DFT-HSE06 run on wz-AlN:Be,Ti with 12.5% Be and 12.5% Ti as percentages of all cation sites, σ = 0, single SQS configuration, Al₃₆Be₆Ti₆N₄₈ finished: static permittivity perpendicular to c (at fixed strain) = 9.44, static permittivity along c (at fixed strain) = 12.81
PBEsol on HSE06 geometries run on beta-trisilicon tetranitride, (B_Si + V_N) complex, charge +1, spin 1/2, on the N site with 3 Si at a mean 1.73 Å, about Cs symmetry, nucleus: N with 3 Si at 1.73 to 1.75 Å, 3.36 Å from the atom with the most spin, mean of 2 alike (remark: this charge is never the stable one) finished: isotropic ¹⁴N hyperfine coupling a = 0.72 MHz, axial ¹⁴N hyperfine coupling b (A∥ = a + 2b) = 1.00 MHz, quadrupole coupling eQVzz/h of ¹⁴N = -1.81 MHz, net spin on the atom (in its Voronoi cell) = 0.025 electrons
PBE0-D3(BJ)//ωB97X-D3(BJ) run on gas-phase dissociation SnEt3Cl → SnEt3 + Cl (remark: not checked against measurements) finished: bond dissociation energy at 0 K = 4.25 eV
DFT-r2SCAN run on calcium-doped R3m InGaZnO₄ with a dopant concentration of 1.4×10²¹ cm⁻³ (11.1% of the zinc sites), crystal with Ga and Zn in separate layers, periodic array of neutral dopants, at the undoped r2SCAN lattice, site symmetry m (remark: not checked against measurements; the cell's shape limits the site symmetry) finished: mean nearest-neighbor distance of Ca = 2.189 Å, shortest nearest-neighbor distance of Ca = 2.163 Å, longest nearest-neighbor distance of Ca = 2.199 Å, displacement of Ca from the lattice site = 0.02 Å, mean nearest-neighbor distance of the replaced atom in the undoped host = 1.987 Å